DFT results

harmonic transition-state theory on rev-vdW-DF2 gives the elementary step AlH(N(CH₃)₃)* → Al(N(CH₃)₃)* + H* over Ir(111) (remark: this method missed its lab check on barriers; a bond is so stretched that an adsorbate may be little more than its pieces) a log10 of the forward rate constant in s⁻¹ (200 °C) of 12.2, a log10 of the forward rate constant in s⁻¹ (300 °C) of 12.4 and a log10 of the forward rate constant in s⁻¹ (400 °C) of 12.5.

harmonic transition-state theory on rev-vdW-DF2 gives the reaction SiH3F* → SiH2F* + H* on Ru/Si-terminated CsCl-type RuSi(110) (remark: this method missed its lab check on barriers; it probably has a faster way to split) a log10 of the forward rate constant in s⁻¹ (200 °C) of 10.0, a log10 of the forward rate constant in s⁻¹ (300 °C) of 10.7, a log10 of the forward rate constant in s⁻¹ (400 °C) of 11.1, a log10 of the backward rate constant in s⁻¹ (300 °C, per site at unit coverages) of 10.3 and a log10 of the reaction probability per collision from the gas (300 °C) of 0.0.

harmonic transition-state theory on optB88-vdW//rev-vdW-DF2 gives the reaction SiN(C(CH3)(NCH3))(CH3)* → Me-amd* + Si* on Si-terminated IrSi(011) (axes b < a < c) (Me-amd: N,N'-dimethylacetamidinate) (remark: the same calculation in rev-vdW-DF2 missed its lab check on barriers) a log10 of the forward rate constant in s⁻¹ (200 °C) of 3.0, a log10 of the forward rate constant in s⁻¹ (300 °C) of 4.7, a log10 of the forward rate constant in s⁻¹ (400 °C) of 6.0 and a log10 of the backward rate constant in s⁻¹ (300 °C, per site at unit coverages) of 7.6.

harmonic transition-state theory on rev-vdW-DF2 gives the reaction Ru(EtCp)(dmpd)* → Ru(dmpd)* + (EtCp)* on Ru(0001) precovered with 0.6 dmpd per nm² (1.59 nm² cell, dmpd: 2,4-dimethylpentadienyl) (remark: this method missed its lab check on clean surfaces' barriers; DFT didn't follow the whole path; the saddle is mainly another motion than the bond's breaking; may be too fast, as any rise to the separated fragments isn't counted) a log10 of the forward rate constant in s⁻¹ (200 °C) of 0.9, a log10 of the forward rate constant in s⁻¹ (300 °C) of 2.9 and a log10 of the forward rate constant in s⁻¹ (400 °C) of 4.3.

harmonic transition-state theory on r2SCAN+rVV10//rev-vdW-DF2 gives the decomposition CH₂NH* → CHNH* + H* over Si-terminated PtSi(011), indexed with b < a < c (remark: the same calculation in rev-vdW-DF2 missed its lab check on barriers) a log10 of the forward rate constant in s⁻¹ (200 °C) of 1.2, a log10 of the forward rate constant in s⁻¹ (300 °C) of 3.2, a log10 of the forward rate constant in s⁻¹ (400 °C) of 4.6, a log10 of the backward rate constant in s⁻¹ (300 °C, per site at unit coverages) of 5.4 and a log10 of the reaction probability per collision from the gas (300 °C) of 0.0.

harmonic transition-state theory on rev-vdW-DF2 gives HfI₃* dissociation to HfI₂* + I* over Si-terminated HfSi(210) (lattice constants b < c < a) (remark: this method missed its lab check on barriers) a log10 of the forward rate constant in s⁻¹ (200 °C) of 6.9, a log10 of the forward rate constant in s⁻¹ (300 °C) of 7.8, a log10 of the forward rate constant in s⁻¹ (400 °C) of 8.5 and a log10 of the backward rate constant in s⁻¹ (300 °C, per site at unit coverages) of 12.7.

harmonic transition-state theory on RPBE//rev-vdW-DF2 gives the reaction Co(tmeda)Cl2* + Al(CH3)2* → Co(tmeda)Cl* + Al(CH3)2Cl* on Al/Co-terminated CoAl(110) (tmeda: tetramethylethylenediamine) (remark: may include the slab's own magnetism; only an estimate, as no saddle converged) a log10 of the forward rate constant in s⁻¹ (200 °C, per site at unit coverages) of 5.2, a log10 of the forward rate constant in s⁻¹ (300 °C, per site at unit coverages) of 6.1 and a log10 of the forward rate constant in s⁻¹ (400 °C, per site at unit coverages) of 6.8.

harmonic transition-state theory on r2SCAN+rVV10//rev-vdW-DF2 gives the splitting of surface-bound OH into hydrogen and oxygen adatoms on the Si-terminated (021) face of TiSi₂ in the C49 structure (a axis shortest, b axis longest) (remark: the same calculation in rev-vdW-DF2 missed its lab check on barriers) a log10 of the forward rate constant in s⁻¹ (200 °C) of 3.7, a log10 of the forward rate constant in s⁻¹ (300 °C) of 5.3, a log10 of the forward rate constant in s⁻¹ (400 °C) of 6.4 and a log10 of the backward rate constant in s⁻¹ (300 °C, per site at unit coverages) of 1.7.

harmonic transition-state theory on rev-vdW-DF2 gives CCCH(O)O* dissociation to CCCHO* + O* at the (321) surface of molybdenum (remark: this method missed its lab check on barriers) a log10 of the forward rate constant in s⁻¹ (200 °C) of 12.5, a log10 of the forward rate constant in s⁻¹ (300 °C) of 12.7, a log10 of the forward rate constant in s⁻¹ (400 °C) of 12.8 and a log10 of the backward rate constant in s⁻¹ (300 °C, per site at unit coverages) of -1.0.

harmonic transition-state theory on optB88-vdW//rev-vdW-DF2 gives the formation of MoOCl* and Cl* from MoOCl₂* on the Mo/N-terminated β-Mo₂N(001) slab (remark: the same calculation in rev-vdW-DF2 missed its lab check on barriers) a log10 of the forward rate constant in s⁻¹ (200 °C) of 12.4, a log10 of the forward rate constant in s⁻¹ (300 °C) of 12.5, a log10 of the forward rate constant in s⁻¹ (400 °C) of 12.5 and a log10 of the backward rate constant in s⁻¹ (300 °C, per site at unit coverages) of 7.9.

harmonic transition-state theory on r2SCAN+rVV10//rev-vdW-DF2 predicts that CH₂OH(a) → CH₂(a) + OH(a) at the Si-terminated CoSi₂(111) surface (remark: the same calculation in rev-vdW-DF2 missed its lab check on barriers) has a log10 of the forward rate constant in s⁻¹ (200 °C) of 10.2, a log10 of the forward rate constant in s⁻¹ (300 °C) of 10.6, a log10 of the forward rate constant in s⁻¹ (400 °C) of 10.8 and a log10 of the backward rate constant in s⁻¹ (300 °C, per site at unit coverages) of -1.1.

harmonic transition-state theory on optB88-vdW//rev-vdW-DF2 gives the elementary step SiH₂Cl₂* + * → SiH₂Cl* + Cl* on NbSi₂(10-12) with Si termination (remark: the same calculation in rev-vdW-DF2 missed its lab check on barriers) a log10 of the forward rate constant in s⁻¹ (200 °C) of 9.8, a log10 of the forward rate constant in s⁻¹ (300 °C) of 10.3, a log10 of the forward rate constant in s⁻¹ (400 °C) of 10.6, a log10 of the backward rate constant in s⁻¹ (300 °C, per site at unit coverages) of 5.1 and a log10 of the reaction probability per collision from the gas (300 °C) of -0.2.

harmonic transition-state theory on optB88-vdW//rev-vdW-DF2 gives the reaction Al(CH3)* → Al* + CH3* on Al/Sc-terminated Al3Sc(111) precovered with 9.5 C per nm² (supercell area of 1.16 nm²) (remark: the same calculation in rev-vdW-DF2 missed its lab check on clean surfaces' barriers; the surface itself rearranges; the layer rearranges into a higher form than its reference, and a lower one may exist; the layer has a lower arrangement that the search missed; the barrier may be far too high, as the path may not begin at the reactant's lowest pose; may include a further rebuilding of the surface) a log10 of the forward rate constant in s⁻¹ (200 °C) of 0.1, a log10 of the forward rate constant in s⁻¹ (300 °C) of 2.4 and a log10 of the forward rate constant in s⁻¹ (400 °C) of 4.0.

harmonic transition-state theory on r2SCAN+rVV10//rev-vdW-DF2 gives the reaction Ni(dmap)2* + H* → Ni(dmap)* + Hdmap* on Ni-terminated δ-Ni2Si(100) (axes b < a < c) (Hdmap: 1-dimethylamino-2-propanol, dmap: 1-dimethylamino-2-propoxide) (remark: the same calculation in rev-vdW-DF2 missed its lab check on barriers; may include the slab's own magnetism; a lower path, on which other bonds change too, may exist; only an estimate, as no saddle converged) a log10 of the forward rate constant in s⁻¹ (200 °C, per site at unit coverages) of 4.7, a log10 of the forward rate constant in s⁻¹ (300 °C, per site at unit coverages) of 6.3, a log10 of the forward rate constant in s⁻¹ (400 °C, per site at unit coverages) of 7.4 and a log10 of the backward rate constant in s⁻¹ (300 °C, per site at unit coverages) of -3.6.

harmonic transition-state theory on rev-vdW-DF2 predicts that the reaction SiHBr* → SiH* + Br* on Si-terminated tetragonal WSi2(112) (remark: this method missed its lab check on barriers; the surface itself rearranges) has a log10 of the forward rate constant in s⁻¹ (200 °C) of 11.0, a log10 of the forward rate constant in s⁻¹ (300 °C) of 11.2 and a log10 of the forward rate constant in s⁻¹ (400 °C) of 11.4.

harmonic transition-state theory on rev-vdW-DF2 predicts that the reaction Al(acac)(CH3)* → Al(CH3)* + acac* on Rh(111) (acac: acetylacetonate) (remark: this method missed its lab check on barriers) has a log10 of the forward rate constant in s⁻¹ (200 °C) of 0.4, a log10 of the forward rate constant in s⁻¹ (300 °C) of 2.8, a log10 of the forward rate constant in s⁻¹ (400 °C) of 4.4 and a log10 of the backward rate constant in s⁻¹ (300 °C, per site at unit coverages) of 10.5.